compound	symmetry	case	theory	remark	result
Ba2HfZrO6	P4/mmm	+2.25% uniaxial strain along [001], other dimensions held	PBEsol	-	lowest optical-branch frequency at the BZ center (negative for an imaginary mode) 80.23 cm⁻¹; mean high-frequency relative permittivity 4.835
tetragonal PbTiO3	P4mm	-	PBE+U	-	calculated band gap Eg 2.45 eV
FeCu3	P4/mmm	+2.4% biaxial strain in the (001) plane, other dimensions held	PBEsol	doubtful	energy relative to the unstrained structure 13.99 meV per atom
Ti2LaBaO6	Fm-3m, cubic	+1.12% shear strain between [001] and [110]	PBE	-	N(E) within ~0.2 eV of EF 0.246 states/eV per atom